Ba9Ge4O (space group #87), hole-type charge carriers by r2SCAN + SOC (remark: The undoped crystal's own electrons and holes change the coefficient by 10 μV/K or more up to 10¹⁸ per cm³ at 300 K, up to 10²⁰ at 600 K and up to 10²⁰ at 900 K, and the second set's often at heavier doping and lower temperature too. Those values, of which some even have their sign reversed, hang on the gap, and on giving electrons and holes the same relaxation time. r2SCAN usually makes a gap too narrow. HSE06 gives these bands a gap of 0.39 eV) => thermoelectric power (TEP) at 600 K with doping of 1e+19 per cubic centimetre 92 μV K⁻¹
Nb14IrPt (space group Cmmm), 193Ir Mössbauer spectrum by r²SCAN => nuclear quadrupole splitting of Ir 4.26 mm/s, zz component of the Ir electric-field-gradient tensor in its principal axis system 27.4 ×10²¹ V/m², EFG asymmetry (Ir) 0.23
brannerite-type zinc metavanadate, H_i defect, optimal growth conditions for forming the defect by r2SCAN with HSE06 band edges => ΔH_f (E_F = E_VBM + E_g/2) -0.14 eV
CuNbO3 (space group #14), Cu_i defect by r2SCAN with HSE06 band edges => configuration-coordinate crossing-point barrier for electron capture by the +2 charge state 0.18 eV
Zn5Se4S (space group P3m1), holes by HSE06 + SOC => thermoelectric power (TEP) at 300 K with doping of 1e+18 per cubic centimetre 380 μV K⁻¹, thermoelectric power (TEP) at 300 K with doping of 1e+19 per cubic centimetre 191 μV K⁻¹, thermoelectric power (TEP) at 300 K with doping of 1e+20 per cubic centimetre 97 μV K⁻¹, thermoelectric power (TEP) at 300 K with doping of 1e+21 per cubic centimetre 38 μV K⁻¹
CsGa7 (space group R-3m), electrons by HSE06 + SOC => thermoelectric power (TEP) at 300 K with doping of 1e+18 per cubic centimetre -35 μV K⁻¹, thermoelectric power (TEP) at 300 K with doping of 1e+19 per cubic centimetre -35 μV K⁻¹, thermoelectric power (TEP) at 300 K with doping of 1e+20 per cubic centimetre -33 μV K⁻¹
Pca21 ZrO2(100) on I4/mmm CaO2(001) by r2SCAN+rVV10 with HSE06 band edges (remark: this method missed its lab check) => band offset CBM(ZrO2) − CBM(CaO2) -0.28 eV
manganese disulfide (space group #12) by r2SCAN + SOC => Mn orbital moment for magnetization along the b axis 0.003 Bohr magnetons, orbital contribution to the Mn magnetic moment with spins oriented along [0.02 0 1] 0.003 Bohr magnetons
Ba8Bi10O27 (space group #148) by r²SCAN => elastic stiffness C14 2.5 GPa
CsPbTmBr6 (space group P312) by r2SCAN+rVV10 (remark: 4f levels left out) => theoretical energy gap including spin-orbit interaction 3.44 eV, theoretical minimum direct band gap with spin-orbit coupling 3.44 eV
La2Pt6Si (space group #164) by r²SCAN => zz component of the La electric-field-gradient tensor in its principal axis system 0.79 ×10²¹ V/m², magnitude of the La quadrupole coupling constant 3.92 MHz, max. NQR freq. (La) 0.840 MHz, zz component of the Pt electric-field-gradient tensor in its principal axis system -20.2 ×10²¹ V/m², EFG asymmetry (Pt) 0.50
Mo4Mn (space group #87) by r2SCAN + SOC => local orbital moment on Mn for spin quantisation along the c axis 0.022 Bohr magnetons, Mn orbital moment for magnetization along the a axis 0.024 Bohr magnetons